| Compound | Symmetry | Case | Method | Remark | Result |
|---|---|---|---|---|---|
| substitutional tungsten (W_Ga) with additional hydrogen near the a-Al2O3/a-InGaZnO4 heterointerface | - | a-InGaZnO4 side of interface 2, d = 2.6 Å | HISS | one site in one model; includes a wider rearrangement of the stack; an unsure charge correction; its depth differs with its charge; not checked against measurements | passivation energy with respect to molecular H2 for EF at midgap of amorphous InGaZnO4 (exothermic < 0) -2.51 eV |
| hydroxylated hexagonal La2O3(0001), with 10.0 OH per nm² | - | surface O atom (bonded to 5 La; 3.2 Å below the adsorbate-free surface's top heavy atom) beside the adsorbed product of the step O-H* + O-Hf(C5H5)(NMe2)2* → (O)2Hf(C5H5)(NMe2)* + HNMe2 (earlier: HfCp(NMe2)3 binds at O-H and loses NMe2 as HNMe2), coverage 0.83 per nm² | HSE06 ΔSCF on r²SCAN+rVV10 geometries | its lab check passed, but had no case like this; one of several forms of this termination; the surface is metastable, as it has a lower form; the substrate's O line converged slowly; the product may have lower forms; a little less sure, as it converged slowly | oxygen 1s core-electron binding energy shift (ΔCEBE) from the same level in the substrate -0.38 eV |
| Co adatom on graphene, biaxial tensile strain ε = 1.5%, single-adatom limit | - | - | r²SCAN+rVV10 | functionals disagree on its spin | minimum adatom–C distance at the TS of the lowest-barrier hop 2.07 Å; adatom z coordinate at the saddle point of the easiest hop, with the clean surface's topmost atom at z = 0 1.98 Å; Bader charge in the transition state (TS) of the easiest hop 0.27 e; Hirshfeld spin moment (absolute value) of the diffusing adatom at the top of the lowest hopping barrier 2.83 μB |
| gaseous WCl5(OSiMe3) | - | name: pentachloro(trimethylsiloxo)tungsten | ωB97X-D3(BJ) | - | zero point energy (ZPE) 3.355 eV |
| [Ce(SO4)(H2O)7]²⁺/[Ce(SO4)(H2O)7]⁺ couple in aqueous solution | - | ligand, in any protonation state: sulfate | ωB97M-V/SMD//B3LYP-D4 with no outer waters and a literature proton hydration energy | this method missed its lab check; the method's mean absolute error on like measurements is 0.49 V | standard electrode potential relative to the standard hydrogen electrode (SHE) 2.30 V |
| amorphous In-Zn oxide (In:Zn = 2:1) | - | 13 O atoms (those within 4 Å of the defect) at interstitial H (charge -1; as H on metal; nearest metals In at 1.8 Å, In at 1.9 Å, Zn at 2.6 Å, In at 3.2 Å and Zn at 3.5 Å) | r²SCAN | not checked against measurements; a learned potential made the glass; usually not the lowest form at this charge; without the cell's charged background, about 0.2 eV higher per unit of positive charge | mean initial-state O 1s core-level shift (CLS) in binding energy vs. the same atoms without the defect -0.08 eV |
| baddeleyite-type hafnium(IV) oxide | - | strontium–vacancy defect pair (Sr_Hf–V_O), O site with 3 Hf ligands, mean bond length 2.08 Å, net spin moment 1 μB when the charge is +1 and 0 μB when it is 0 | r²SCAN | one charge is never the lowest (negative U); one charge would lose its carrier to a band; the host itself traps this carrier about as well; this method missed its lab check | (1+/0) donor level above the valence band -0.08 eV; (1+/0) donor level below the conduction band 4.67 eV |
| bare Ni(111) | - | ordered monolayer of the carboxylic acid C11H5F17O2 (R-COOH → RCOO* + ½ H2, R = 1H,1H,2H,2H-perfluorodecyl), 2.4 molecules per nm², 1 per cell | rev-vdW-DF2 | not checked against measurements | SAM formation energy per molecule vs the unfunctionalized surface and gas-phase precursor (negative if exothermic) -1.45 eV; reaction energy per unit area relative to the uncoated surface and gas-phase molecules (negative = favorable) -3.5 eV/nm²; bare-substrate work function 5.36 eV |
| β-gallium sesquioxide | C2/m, No. 12 | zinc–vacancy defect pair (Zn_Ga–V_O), charge state +1, O site with 3 Ga neighbours at 1.84–1.94 Å and Ga site with 4 O neighbours at 1.84–1.87 Å | r²SCAN | such values missed their lab check, which had only other elements | Ga 2p binding-energy shift from the defect-free crystal in the initial-state approximation (average of 2 atoms 3.0 Å from the defect center) 0.97 eV; initial-state chemical shift of the gallium 2p binding energy for one atom 4.2 Å from the centre of the defect, referenced to the perfect lattice 0.28 eV |
| bare Rh(111) surface | - | Si atom (in SiH; bonded to H, and to 3 Rh of the surface) of reacted SiH2 (split into SiH (on Rh) and H (on Rh)), adsorption density 1.01 nm⁻² | r²SCAN ΔSCF on r²SCAN+rVV10 geometries | its lab check passed, but had no case like this; other products may be lower | Si 2p3/2 BE (vs. EF, one-point calibration to experiment) 99.01 eV |
| 2H-aluminium nitride | - | antimony substituting for nitrogen, total spin moment of 0 μB in the 0 charge state and 1 μB in the -1 charge state | HISS | this method missed its lab check | (0/1-) acceptor level above the valence band 6.14 eV; (0/1-) acceptor level below the conduction band 0.47 eV |
| 4H-carborundum | - | nitrogen–vacancy defect pair (N_C–V_C), at the h site of C and the k site of C, spin moment 1 μB in charge state 0 and 0 μB in charge state -1 | HISS | - | mass-weighted displacement ΔQ between charge states 0 and -1 1.32 amu^½ Å; ΔR_max between charge states 0 and -1 0.20 Å |
| t-phase Hf0.5Zr0.5O2 (space group P42/nmc) with 6.25 cation% La and 6.25 cation% Ta | - | +2% biaxial strain relative to the polar phase's (001) plane, lowest-energy orientation for this phase, one Hf14Zr14La2Ta2O64 SQS cell | HSE06 on r²SCAN+rVV10 geometries | not checked against measurements; the tetragonal cell is distorted, and is tetragonal only on average | HOMO energy relative to the polar Pca2_1 film, anion-aligned -0.02 eV; conduction band minimum relative to that of the polar Pca21 film (aligned at the anions) 0.31 eV |
| amorphous gallium-zinc oxide (1:5 Ga:Zn) | - | O atom (bonded to 4 Zn; 3.28 Å from the defect) at an O vacancy holding one H (charge +1; as H on metal; the missing O was bonded to 1 Ga and 2 Zn; nearest metals Ga at 1.8 Å, Zn at 1.9 Å, Zn at 2.4 Å, Zn at 3.3 Å and Zn at 3.6 Å) | r²SCAN | such values missed their lab check; a learned potential made the glass | nuclear quadrupole coupling constant C_Q of ¹⁷O 2.60 MHz; asymmetry ηQ of the quadrupole coupling tensor 0.41 |
| As dangling bond (backed by two Ga) with added SH near the interface of Al2O3 on As-terminated GaAs(001) | - | 0.7 Å deep in GaAs, interface 1, top As-terminated GaAs(001)/Al2O3 interface | HISS | one site in one model; a metastable level in HSE06; a lower structure may be missing; the passivant also bonds to other atoms; the same calculation in HSE06 missed its lab check | trap energy ET − EV for the +2/+1 transition, with respect to the GaAs valence band 0.09 eV |
| thermally activated ALD of Ir on the (100) face of iridium by dosing bis(ethene)(cyclopentadienyl)iridium and then H2 | - | doses: 10 Pa for 2 s then 100 Pa for 10 s, with 5 s purges | a mean-field microkinetic model on r²SCAN+rVV10//rev-vdW-DF2 (worse than guessing on published processes) | this model missed its lab check; the model has no sink for the precursor's carbon, so any that stays limits growth | bottom of the ALD process temperature window, scan of 50–400 °C 250 °C |
| an N vacancy near the interface of amorphous Al2O3 on amorphous Si3N4 | - | 3.1 Å into the amorphous Si3N4 from interface 2, at a site bonded to 3 Si | HSE | one site in one model; a metastable level; not converged with the cell's size; this method missed its lab check | thermodynamic charge-state transition energy (+1/0) measured from the valence band top of amorphous Si3N4 3.19 eV; EC − Et (+1/0, a-Si3N4) 1.25 eV; thermodynamic charge-state transition energy (+1/0) measured from the valence band top of amorphous Al2O3 5.32 eV; EC − Et (+1/0, a-Al2O3) 0.12 eV |
| oxygen vacancy near the interface between amorphous Al2O3 and ZnO(11-20) | - | 5.5 Å from interface 1 on the ZnO side, site with 4 Zn neighbors | HSE | one site in one model; this method missed its lab check; includes rebonding | mass-weighted displacement ΔQ between charge states +2 and 0 12.1 amu^½ Å |
| Sn segregated to the Ir(111)/Ru(0001) coherent interface | - | substituted for Ir at a distance of 3.3 Å from the interface, solute areal density 1/(0.77 nm²), lattice-matched with 1:1 surface cells at a relative rotation of 0°, Ru lattice strained 0.5% and 0.5% | r²SCAN | not checked against measurements; an idealized interface, with no sites tried inside the Ru | impurity segregation energy with respect to the substitutional position in bulk Ir (negative = attractive) -0.04 eV |
| the aqueous cleavage of the Si-O bond of Si(OSiH3)F2-OSiH3 (a cluster model of SiO2) by F⁻ | - | 1 further explicit water, etchant at 1 mol/L, associative path | DLPNO-CCSD(T)/CBS//B3LYP-D4 plus ωB97M-V/SMD solvation | this method missed its lab check; with so few waters the separated reactants lie too high, so the etchant seems too reactive | Gibbs free energy of the reactant complex relative to the separated reactants at 25 °C 30.6 kJ/mol; G_rel of the 1st TS (forming Si–F bond, 25 °C, zero at separated reactants) 36.6 kJ/mol; G_rel of the 1st intermediate (adduct, T = 25 °C, referenced to separated reactants) -50.5 kJ/mol; Gibbs free energy of the second intermediate (adduct) relative to the separated reactants at 25 °C -16.8 kJ/mol; ΔG(isolated reactants → TS3) at 25 °C with Si-O bond breaking and H transfer in TS3 44.5 kJ/mol; Gibbs free energy of the product complex relative to the separated reactants at 25 °C -40.6 kJ/mol |
| substitutional Pt on the Cu site in amorphous Cu50Zr50 | - | averaged over sites | r²SCAN | this method missed its lab check; a learned potential made the glass; some hops end in hardly any well; sites were chosen for an easy hop of the host's atom | activation energy of the vacancy hop relative to that of Cu itself (difference in barriers minus vacancy binding) 0.01 eV |
| reaction Ti(CH3CH(CH3)O)2* → TiO(CH3CH(CH3)O)* + CH3CHCH3* on N/Ti-terminated TiN(100) | - | - | rev-vdW-DF2 | this method missed its lab check; the barrier may be too low, as DFT didn't follow the whole path | activation energy from the adsorbed reactant 1.26 eV |
| diamond cubic elemental silicon | Fd-3m, No. 227 | platinum–carbon defect pair (Pt_Si–C_i), total spin moment of 1 μB in the +1 charge state and 0 μB in the 0 charge state, with a metastable structure in the 0 charge state | r²SCAN | the same atoms are lower as another defect; a lower electronic state was found; such values missed their lab check | reorganisation energy λ for q = +1, starting at the q = 0 equilibrium geometry 0.07 eV; Huang–Rhys factor for lattice relaxation after the charge-state change 0 → +1, evaluated in charge state +1 2.6; ħω_eff, charge state q = +1, along the +1/0 configuration coordinate 26 meV; reorganisation energy λ for q = 0, starting at the q = +1 equilibrium geometry 0.07 eV; Huang–Rhys factor for lattice relaxation after the charge-state change +1 → 0, evaluated in charge state 0 2.5; ħω_eff, charge state q = 0, along the +1/0 configuration coordinate 26 meV |
| O-vacancy defect near the interface of an amorphous Hf0.5Zr0.5O2 film on amorphous SiO2 | - | a-Hf0.5Zr0.5O2 side of interface 1, d = 0.3 Å | TASK | one site in one model; shallow levels aren't counted; a lower structure may be missing | thermodynamically stable charge state with EF at the valence band maximum of amorphous Hf0.5Zr0.5O2 2 e; stable charge state with the Fermi level at the conduction band minimum of a-Hf0.5Zr0.5O2 0.00 e |
| hafnium diboride (HfB2) | P6/mmm, No. 191 | zinc diffusion via vacancies, on the Hf sublattice, in a pair with one Hf vacancy | PBEsol on r²SCAN geometries | not checked against measurements; an upper bound; activation energies built on it missed their lab check | barrier to migration parallel to the (001) plane 4.99 eV; upper bound on the barrier to 3D long-range migration, Em 9.06 eV; E_saddle,max (solute hops) − E_min (solute–vacancy pair) 0.08 eV |
| tantalum disilicide (TaSi2) | P6222, No. 180 | cadmium diffusion via vacancies, on the Si sublattice, in a pair with one Si vacancy | r²SCAN | not checked against measurements; activation energies built on it missed their lab check | barrier to migration parallel to the (001) plane 0.98 eV; upper bound on the barrier to 3D long-range migration, Em 1.08 eV; E_saddle,max (solute hops) − E_min (solute–vacancy pair) 0.93 eV |
| gaseous SiH(NMe2)2 | - | name: bis(dimethylamido)hydridosilicon | G0W0@ωB97X-D3(BJ)//ωB97X-D3(BJ) | not checked against measurements | ionization energy of occupied level 19, counted from the highest, degenerate levels grouped 22.9 eV; ionization energy of occupied level 20, counted from the highest, degenerate levels grouped 27.6 eV; ionization energy of occupied level 21, counted from the highest, degenerate levels grouped 28.0 eV |
| vanadium(III) nitride (VN) | P-6m2, No. 187 | Cl bound to the V vacancy | RPBE on rescaled r²SCAN geometries | not checked against measurements; the lowest interstitial has a host atom off its site, which may take a high barrier to reach; in the undisturbed crystal it would dissolve less, bind to vacancies much more strongly and perhaps move faster; the small cell strains the interstitial, raising its energy | log10 of the vacancy concentration per host atom required to trap 50% of the Cl at 100 °C -45.4; log10 of the vacancy concentration per host atom required to trap 50% of the Cl at 400 °C -25.5; log10 of the vacancy concentration per host atom required to trap 50% of the Cl at 800 °C -16.3 |
| hafnium zirconate (HfZrO4) | Pc, No. 7 | yttrium substituting for zirconium, polar orthorhombic phase, Hf and Zr in alternate (001) planes, charge 0, spin 1/2, about C1 symmetry, nucleus: Y with 7 O at 2.15 to 2.38 Å, part of the defect, 2.38 Å from the atom with the most spin | HSE | a lower, rearranged state exists | ∫(ρ↑ − ρ↓) dV over the atom's Voronoi cell -0.002 electrons; Nd↑ − Nd↓ in the atom's PAW sphere -0.003 electrons |
| rutile germanium(IV) oxide | P42/mnm, No. 136 | nickel substituting for germanium, charge -1, spin 1/2, about D2h symmetry, nucleus: O with 3 Ge at 1.86 to 1.89 Å, 4.38 Å from the atom with the most spin, mean of 2 alike | r²SCAN on HSE06 geometries | - | nuclear quadrupole coupling constant of ¹⁷O 7.65 MHz; ∫(ρ↑ − ρ↓) dV over the atom's Voronoi cell 0.008 electrons |
| surface reaction cyclo[CH2CH2CH2CH2CH]* -> cyclo[CH2CH2CH2CHCH]* + H* on the (131) face of C54 TiSi2, Si/Ti-terminated, in the a < b < c setting | - | - | optB88-vdW//rev-vdW-DF2 | the same calculation in rev-vdW-DF2 missed its lab check | activation energy from the adsorbed reactant 0.67 eV |
| nickel disilicide (NiSi2) | Fm-3m, No. 225 | O bound to the Ni vacancy | r²SCAN+rVV10 on rescaled r²SCAN geometries | not checked against measurements | log10 of the vacancy concentration per host atom required to trap 50% of the O at 100 °C -15.6; log10 of the vacancy concentration per host atom required to trap 50% of the O at 400 °C -8.9; log10 of the vacancy concentration per host atom required to trap 50% of the O at 800 °C -5.8 |